Simulation summary

- ClH2Se in P1, triclinic, 4 GPa: rVV10 longest Cl–neighbour distance in the first coordination sphere 1.348 Å, change in cell volume -19.67 %
- Cl in Cmce, orthorhombic, 2 GPa: HSE06+D3 longest Cl–neighbour distance in the first coordination sphere 1.970 Å, change in cell volume -20.48 %